La_Ti in a-Ti35Al15N50, site average; r²SCAN (remark: a learned potential made the glass); Bader charge on the La atom 1.67 e; volume assigned to lanthanum by Bader partitioning of the charge density 18.5 Å³; magnetic moment on La 0 μ_B; separation of the lanthanum atom from its closest neighbor 2.31 Å
MoP (No. 187), La diffusion by exchange with a vacancy, substitutional on the Mo site, paired with V_Mo; r²SCAN (remark: a structure wasn't relaxed in its final electronic state); net atomic charge of La from Bader analysis, lowest-energy state 1.34 e; local magnetic moment on La in the most stable configuration 0 μ_B; ground-state relaxation volume 17.9 Å³; shortest La-P distance in the lowest-energy state 2.63 Å; shortest La-Mo distance in the lowest-energy state 3.23 Å
La_W in a-W4N, site average; r²SCAN (remark: a learned potential made the glass); Bader charge on the La atom 0.79 e; volume assigned to lanthanum by Bader partitioning of the charge density 18.2 Å³; magnetic moment on La 0 μ_B; separation of the lanthanum atom from its closest neighbor 2.50 Å
interstitial La atom in low-density a-SiO2, charge state +2, averaged over the lowest-energy site in each cell; r²SCAN (remark: the glass is a bond-switching model); Bader charge on the La atom 2.00 e; total magnetization 1 μ_B